Computed values

compound  symmetry  case  functional  remark  result
SrSn(PO4)2  C2/c  tin-on-strontium antisite defect (Sn_Sr)  r²SCAN with HSE06 band edges  further charges may be stable  zero-phonon line energy E_ZPL for capture of an electron by the defect with charge +1 4.32 eV; relaxation energy for electron capture in charge state +1 1.25 eV; average phonon energy for electron capture in charge state +1 68 meV; lower bound on the Huang–Rhys factor S for electron capture in charge state +1 18.4; classical electron capture barrier for charge state +1 1.88 eV; PL peak position for radiative electron capture by the +1 charge state 3.07 eV
Ba3As14  P21/c  substitutional selenium on the arsenic site (Se_As), site 4e at 0.39 0.56 0.82, in the growth that favours it most  r²SCAN+rVV10 with HSE06 band edges  -  defect formation energy at the valence band maximum (q = +1) 0.61 eV; defect formation energy at the valence band maximum (q = 0) 1.61 eV; defect formation energy at the valence band maximum (q = -1) 2.93 eV
(10-10) Ga2Al4O9 surface  P-3c1  terminated by O over Al2O2  r2SCAN meta-GGA  -  energy of occupied surface states above the valence band maximum 0.51 eV; depth of empty surface states below the conduction band minimum 0.82 eV; isotropic part of the surface stress tensor (positive for tension) -0.4 N/m
CaLaAgTe3  P21/m  Ag on Ca's site  r²SCAN+rVV10 with HSE06 band edges  further charges may be stable  number of unpaired electrons in the 0 charge state 1; number of unpaired electrons in the -1 charge state 0.00